DFT results

PET-OMat-S (machine-learned potential) run on La6Sb2Bi3As in C2 finished: atomic volume = 35.1 Å³ per atom